According to r²SCAN+rVV10, the etch step *AlF + HCl(g) → *AlF-Cl + H (on 1 O) (HCl splitting its H-Cl bond) on non-crystalline Al2O3 bearing 7.2 fluorine atoms per nm² (at a site with one Al that starts bonded to F at 1.78, O at 1.80, O at 1.88, O at 1.88 and O at 1.88 Å, 1.11 nm² cell) (remark: one patch of a glass that a learned potential made; one site of one small amorphous model; the surface is metastable, as it has a lower form) has a zero-point contribution to the activation barrier measured from the adsorbed reactant of -0.06 eV, a vibrational zero-point correction to the saddle-point energy relative to the infinitely separated reactants of 0.00 eV and a ΔE_ZPE of adsorption into the pre-reaction state of 0.06 eV. At the RPBE//r²SCAN+rVV10 level, a rearranged form of amorphous Si3N4 with F and NH, after replacing 3.4 N per nm² by 3 F each (1.16 nm² surface cell) (remark: a rebuilt layer, which a real surface needn't reach; one patch of a glass that a learned potential made) shows a vacuum level offset between the modified and unmodified surfaces (modified minus unmodified), referenced to the bulk-like region of the slab of 0.70 eV. At the r²SCAN+rVV10 level, HfCp2Me2 adsorbed on bare θ-TaN(0001), ending in Ta (adsorbed without dissociation, 1.12/nm²) (remark: partly dissociated, with a bond stretched by over 18%; the surface is metastable, as it has a lower form; at best metastable, as a reacted form is lower in r2SCAN+rVV10) shows a net Bader charge of the adsorbate of -1.68 e and an adsorption-induced work function change of -1.23 eV. According to transition-state theory on optB88-vdW//r²SCAN+rVV10, (cyclopentadienyl)tris(dimethylamido)hafnium adsorbed on a full inhibitor layer of ethanol (bound by EtOH → C2H5O* + ½ H2; 5.7 per nm²), less one molecule per cell, on bare (0001) face of ruthenium (1.57 nm² supercell) (remark: not checked against measurements; with estimated vibrations) has a log10 k_des (k_des in s⁻¹) for desorption of the intact molecule at 150 °C of 10.2, a log10 k_des (k_des in s⁻¹) for desorption of the intact molecule at 250 °C of 11.9 and a log10 k_des (k_des in s⁻¹) for desorption of the intact molecule at 350 °C of 13.1. At the GGA-PBEsol level, diffusion of the Al self-interstitial along the Σ7 (321)[-111] symmetric tilt grain boundary in CsCl-type NiAl (remark: not checked against measurements; a path might leave an antisite behind; may depend on the cell's width) shows a barrier height for diffusive migration along [1-45] of 1.32 eV. At the ωB97M-V//PBE0-D3(BJ) level, the gas-phase reaction AuMe3(NMe3) → AuMe3 + NMe3 (remark: this method missed its lab check) shows a bond dissociation enthalpy, ΔH_298 of 119.5 kJ/mol, a free energy change ΔG for the reaction at 298 K, 1 bar of 66 kJ/mol, a free energy change ΔG for the reaction at 500 K, 1 bar of 31 kJ/mol and a free energy change ΔG for the reaction at 700 K, 1 bar of -3 kJ/mol. According to PBE0-D3(BJ), gaseous TeClI has a d(Te-Cl), centre to ligand of 2.329 Å, a d(Te-I), centre to ligand of 2.670 Å, an intrinsic atomic orbital partial charge on the central tellurium of 0.40 e and a Bader partial charge on the Te centre of 0.63 e. At the ωB97M-V/C-PCM//B3LYP-D4 level, the aqueous cleavage of the Si-As bond of Si(OH)3-AsH2 (a cluster model of arsenic-doped silicon) by HF2⁻ (3 further explicit waters, etchant at 1 mol/L, associative path) (remark: this method missed its lab check; the change with temperature is unreliable) shows a log10(k_Eyring/s⁻¹) per bond at 80 °C with 1 mol/L etchant of 2.3. According to rev-vdW-DF2, C2H4(a) → CH2CH(a) + H(a) on the Al-terminated (100) face of RuAl (remark: not checked against measurements) has a reaction energy with each species adsorbed separately of 0.57 eV. At the r²SCAN+rVV10 level, a shorted capacitor of polar (Pca21) Hf0.5Zr0.5O2 (001) between Ti-ended TiN(111) electrodes (8 cation planes thick, ordered alloy, rock-salt TiN strained to fit the film, abrupt single-domain model, polarization counted from cubic fluorite, polarized from bottom to top, with one O vacancy between cation planes 5 and 6 from the bottom, on a site that is fourfold in the bulk, one per 79 Å², neutral cell, planes counted from the interface that the polarization points away from) (remark: not checked against measurements; the film became distorted at an interface) shows an average cation charge from Bader analysis in cation layer 7 of 2.53 e and an average cation charge from Bader analysis in cation layer 8 of 1.96 e. According to RPBE//rev-vdW-DF2, the bond scission of adsorbed BHF that gives BH* and F* on molybdenum (110) (remark: not checked against measurements) has a reaction energy with each species adsorbed separately of 0.31 eV. According to transition-state theory on r²SCAN+rVV10 (no better than guessing on published processes), the initial uptake of MoO2Br2 after the inhibitor aniline (100 Pa; a layer with a one-molecule gap in each cell wherever it stays) on bare Mo(110) versus amorphous Si3N4 with 4.3 NH2 and 4.3 NH per nm² (precursor at 10 Pa) (remark: this method missed its lab check on sticking probabilities; first steps on ideal surfaces, not a film's selectivity; one patch of a glass that a learned potential made; the slab has a lower form; this approach missed its lab check on selectivity; uptake on Mo(110) may be too high) has a log10 of the Mo(110)/Si3N4 uptake rate ratio at 250 °C of 0.0, a log10 of the Mo(110)/Si3N4 uptake rate ratio at 400 °C of 0.0 and a log10 of the Mo(110)/Si3N4 uptake rate ratio at 550 °C of 0.2. At the RPBE on rescaled rev-vdW-DF2 geometries level, Pt(111) with one Pt atom 2.3 Å below the surface replaced by Ga (remark: the same calculation in rev-vdW-DF2 missed its lab check on pure metals) shows an E_form(Ga_Pt) with respect to GaH3(g) − 3/2 H2(g) and solid Pt of -2.99 eV and an energy change on moving the impurity to this site from an equivalent site 4.6 Å below the surface of -0.12 eV. At the RPBE on rescaled r²SCAN geometries level, the substitutional-interstitial Cl-H pair (Cl on the Cu site) in cubic Cu (space group Fm-3m) (cell with 108 lattice sites, defect–defect distance 3.11 Å, 3 bridging host atoms, H 6-fold coordinated to Cu) (remark: not checked against measurements) shows a pair binding energy (positive when binding is favorable) of 0.058 eV. According to ωB97M-V/SMD//B3LYP-D4 with 12 explicit outer waters, aqueous [Bi(C6H5O7)(H2O)4] (capped trigonal prismatic, singlet, ligand bound by 1 alcohol O and 2 carboxyl O, protonated at carboxyl O; ligand, in any protonation state: citrate) has a total intrinsic atomic orbital (IAO) charge on the outer waters of 0.07 e. According to rev-vdW-DF2, the reaction Al(CH3)2Cl* + TiBr4* → Al(CH3)2BrCl* + TiBr3* on the Al-terminated Al3Ti(110) surface (remark: this method puts whole depositions too far uphill; an adsorbate has partly split; the program warned about an electronic state) has a reaction energy with each species adsorbed separately of 0.13 eV.